crystal & space group & system & theory & remark & calculated lowest direct bandgap [eV] \\
\hline
Ga2SSeTe & Cm & - & DD-RSH-CAM & - & 1.791 \\
RbAuC2 (rubidium gold carbide) & P42/mmc & - & PBEsol & - & 1.895 \\
Pt5S8Se2 & P-3m1 & under 1.5 GPa pressure & TASK & - & 0.965 \\
CTe2 & Pbcn & under 2 GPa pressure & HISS & - & 0.891 \\
Ge2Sb4SeTe7 & Pm & [010]–[001] shear strain: +3.38% & B3LYP & doubtful & 0.838 \\
WMo2Se2Te4 & P3m1 & - & r2SCAN+rVV10 & - & 0.607 \\
Cd4SnSTe2Se2 & C2/m & at the lattice parameters of Pb4SnSTe2Se2 & AM05 & - & 0.868 \\
Zn3TlInSe6 (zinc thallium indium selenide) & R3 & - & vdW-DF2 & - & 0.426 \\